Simulation summary

Q: What does mBEEF give for Bi substituting for Zr in a sheet of HfZrS2Se2 (16.7% Bi)?
A: The work function is 6.72 eV.

Q: What does DFT (LDA) give for the (110) facet of AgMg3Sr4 (No. 123) (11.4 Å thick layer)?
A: The work function is 1.73 eV.

Task: estimate the HSE12s result for the (10-10) facet of CCoZr (No. 189) (20.6 Å thick layer) (remark: doubtful).
Answer: work function 2.94 eV

Task: estimate the DFT-HSE06 result for the (101) facet of Hf3IrRu2 (No. 123) (9.2 Å thick layer).
Answer: work function 3.40 eV

Task: estimate the DFT-r2SCAN result for the (100) facet of LaNRh2Si2 (No. 139) (4.0 Å thick layer).
Answer: work function 4.15 eV

Task: estimate the DFT-PBEsol result for the (110) facet of zinc-blende boron monophosphide (4.8 Å thick layer).
Answer: work function 5.86 eV

Q: What does DFT-r2SCAN give for the (001) facet of MgScY (No. 129) (13.8 Å thick layer)?
A: The work function is 2.81 eV.

Q: What does rev-vdW-DF2 give for the (100) facet of AlLaPtSi2 (No. 107) (8.7 Å thick layer)?
A: The work function is 4.14 eV.

Task: estimate the MS1 result for the (0001) facet of AgPt8 (No. 162) (13.6 Å thick layer).
Answer: work function 5.74 eV

Q: What does DFT-r2SCAN give for the (110) surface of La3ZnIn2 (P4/mmm) (8.0 Å film)?
A: The work function is 3.20 eV.

Q: What does DFT-PBEsol give for the (11-20) facet of Al2Hf2Ni3Pd (No. 156) (8.2 Å thick layer)?
A: The work function is 4.46 eV.

Q: What does DFT-PBEsol give for the (110) facet of Co2CuPt2 (No. 44) (6.4 Å thick layer)?
A: The work function is 5.35 eV.

Task: estimate the DFT-PBEsol result for the (110) facet of CCuHf3 (No. 63) (9.5 Å thick layer).
Answer: work function 3.25 eV

Q: What does DFT-r2SCAN give for the (101) facet of Ga3Hf4V (No. 140) (11.6 Å thick layer)?
A: The work function is 3.77 eV.

Q: What does r2SCAN+SOC give for the (11-20) facet of CNNb2 (No. 156) (6.2 Å thick layer)?
A: The work function is 3.73 eV.

Q: What does DFT-r2SCAN give for a slab cut parallel to the (110) plane of AuMgSr2 (~8 Å thick, indexed on the ordered crystal's axes)?
A: The work function is 2.53 eV.

Task: estimate the DFT-r2SCAN result for the (110) facet of C2Hf2N3Zr3 (No. 139) (4.6 Å thick layer).
Answer: work function 2.44 eV

Task: estimate the DFT (LDA) result for the (10-10) surface of UCoSn (P-62m) (12.0 Å film).
Answer: work function 3.49 eV

Q: What does DFT-r2SCAN give for the (111) facet of La6NiSn2 (No. 225) (5.9 Å thick layer)?
A: The work function is 2.78 eV.

Task: estimate the optB86b-vdW+SOC result for the (10-11) facet of Al4Co3 (No. 166) (3.4 Å thick layer).
Answer: work function 4.28 eV

Task: estimate the HSE12 result for a slab cut parallel to the (100) plane of HfScSn (approximately 8 Å in thickness, {110}-oriented in the parent tetragonal frame, zirconium in place of the outermost scandium).
Answer: work function 4.01 eV

Q: What does DFT-PBEsol give for the (110) facet of AlY8 (No. 139) (14.8 Å thick layer)?
A: The work function is 3.06 eV.

Task: estimate the DFT-PBEsol result for the (100) facet of PdV4 (No. 69) (9.2 Å thick layer).
Answer: work function 4.00 eV

Task: estimate the DFT-r2SCAN result for the (101) facet of CuNb2 (No. 140) (5.7 Å thick layer).
Answer: work function 4.09 eV

Task: estimate the DFT-r2SCAN result for the (11-20) facet of Hf2N3Y (No. 164) (9.7 Å thick layer).
Answer: work function 3.06 eV

Q: What does DFT-HSE06 give for the (001) surface of V3Mo (Cmcm) (4.3 Å film)?
A: The work function is 4.68 eV.

Q: What does DFT-HSE06 give for the (101) facet of MgTi (No. 129) (10.9 Å thick layer)?
A: The work function is 3.60 eV.

Q: What does DFT-HSE06 give for the (11-20) surface of LaPt2Ga (P63/mmc) (10.9 Å film)?
A: The work function is 3.65 eV.

Q: What does DFT-HSE06 give for the (110) facet of AlPdTiZn (No. 216) (10.9 Å thick layer)?
A: The work function is 4.42 eV.

Q: What does r2SCAN+rVV10 give for the (110) facet of AlW (No. 227) (8.8 Å thick layer)?
A: The work function is 4.81 eV.

Q: What does DFT-r2SCAN give for the (110) facet of Au2CuPd2 (No. 12) (10.6 Å thick layer)?
A: The work function is 4.85 eV.

Q: What does DFT-r2SCAN give for the (100) surface of Mg4Ag3 (I4/mmm) (8.3 Å film)?
A: The work function is 3.71 eV.